Computed values

Within r²SCAN, Au substituting for Ag in La2AgCu3Al4 (space group P-4m2) (1 in 4) is found to have a DOS near EF (about ±0.4 eV) of 0.591 states/eV per atom.

ordered AgTe0.5S0.5 (space group Cmc21) was studied in r²SCAN, where its DOS near EF (about ±0.4 eV) equals 0.110 states/eV per atom.

Within HSEsol, silicon at the germanium position (Si_Ge) in MnCo2Ge (space group P4/mmm) (25% Si) is found to have a DOS near EF (about ±0.4 eV) of 0.388 states/eV per atom and a spin polarization P close to the Fermi level of -32.54 %.

Ti3CoAl8 (space group P2/m) was studied in DFT-LDA, where its DOS near EF (about ±0.4 eV) equals 0.497 states/eV per atom.

Within optB86b-vdW, Bi substituting for Si (9-fold site) in LaPd6Si4 (space group P-6m2) (1 in 12) is found to have a DOS near EF (about ±0.4 eV) of 0.464 states/eV per atom.

Within r2SCAN+SOC, Ta substituting for Ti in Zr2TiGa2 (space group C2/m) (1 in 7) is found to have a DOS near EF (about ±0.4 eV) of 0.864 states/eV per atom.

γ-BeCu was studied in PBEsol+SOC, where its DOS near EF (about ±0.4 eV) equals 0.259 states/eV per atom.

Cadmium at the chromium position (Cd_Cr) in cubic Laves phase TaCr2 (1 in 16) was studied in r²SCAN, where its DOS near EF (about ±0.4 eV) equals 0.809 states/eV per atom.

Within GGA-PBEsol, a neutral native germanium interstitial (Ge_i) in Nb5Ge3 (space group P63/mcm) (32-atom cell) is found to have a DOS near EF (about ±0.4 eV) of 0.601 states/eV per atom.

Within HSE, tin at the aluminum position (Sn_Al) in Ta4NiAl (space group P4/mcc) (1 in 4) is found to have a DOS near EF (about ±0.4 eV) of 0.466 states/eV per atom.

Within HISS, Y4GaAsS2 (space group P2/m) is found to have a DOS near EF (about ±0.4 eV) of 0.195 states/eV per atom.

V3W5 (space group Im-3m) was studied in r2SCAN+SOC, where its DOS near EF (about ±0.4 eV) equals 0.610 states/eV per atom.

Ba2ZrTaO6 (space group Fm-3m) was studied in HSE, where its DOS near EF (about ±0.4 eV) equals 0.171 states/eV per atom, its GH equals 93.45 GPa, its VRH Young's modulus equals 238.8 GPa, its C11 equals 344.7 GPa, its C12 equals 95.96 GPa and its C44 equals 77.08 GPa.

Ruthenium at the iron position (Ru_Fe) (site 2 of 2) in Mn3Fe4 (space group R3) (1 in 20) was studied in GGA-PBEsol, where its DOS near EF (about ±0.4 eV) equals 1.362 states/eV per atom, its spin polarization P close to the Fermi level equals 39.27 %, its total spin magnetic moment of the cell equals 52.21 μ_B and its highest spin magnetic moment among all atomic sites equals 2.198 μ_B.

Phosphorus at the arsenic position (P_As) (site 1 of 3) in Sr2AuCu3As4 (space group P-4m2) (1 in 16) was studied in r2SCAN+SOC, where its DOS near EF (about ±0.4 eV) equals 0.337 states/eV per atom.

Within r2SCAN+SOC, Rh substituting for Bi in La2BiO2 (space group I4/mmm) (1 in 5) is found to have a DOS near EF (about ±0.4 eV) of 0.188 states/eV per atom.